{"formula": "W at the Σ7(321)[-111] symmetric tilt GB in bcc Mo", "case": "replacing Mo, 2.69 solute atoms per nm²", "xc": "PBEsol + Landauer transport", "remark": "the same calculation in r2SCAN missed its lab check on pure metals' clean boundaries; the solute hardly binds there; the solute's site lies off the boundary plane; may not be converged", "segregation-induced change in GB specific resistance [fΩ m²]": 0.019, "resistance-area product [fΩ m²]": 0.758, "average electron reflection coefficient [%]": 48.3, "ballistic Landauer conductance per unit area [×10¹⁵ S/m²]": 0.6371}
{"formula": "Co at the Σ27 (115)[1-10] symmetric tilt grain boundary in fcc Cu", "case": "replacing Cu, 3.01 solute atoms per nm²", "xc": "r²SCAN + Landauer transport", "remark": "this method missed its lab check on pure metals' clean boundaries; may depend on the cell's size; the solute hardly binds there; the solute's site lies off the boundary plane; the functionals differ widely on the added resistance; what a magnetic solute adds depends strongly on the functional; may not be converged; the boundary changed form in its last relaxation", "segregation-induced change in GB specific resistance [fΩ m²]": 0.066, "resistance-area product [fΩ m²]": 0.188, "average electron reflection coefficient [%]": 17.5, "ballistic Landauer conductance per unit area [×10¹⁵ S/m²]": 0.9321}
{"formula": "Cl at the (11-22)[1-100] symmetric tilt grain boundary in hcp Ru", "case": "replacing Ru, 1.06 solute atoms per nm²", "xc": "r²SCAN + Landauer transport", "remark": "this method missed its lab check on pure metals' clean boundaries; may not be converged", "segregation-induced change in GB specific resistance [fΩ m²]": 0.095, "resistance-area product [fΩ m²]": 0.486, "average electron reflection coefficient [%]": 45.0, "ballistic Landauer conductance per unit area [×10¹⁵ S/m²]": 0.9245}